First-principles data

We ran r2SCAN+rVV10 on a single Cu adatom on the Cu_0.75Sn_0.25 surface alloy on Cu(100) (alloyed in the top layer only) (remark: not checked against measurements; the adatom is partly embedded, or the surface buckles under it; the added element's arrangement is assumed) and found that its hopping diffusion barrier in the easiest direction is 0.562 eV.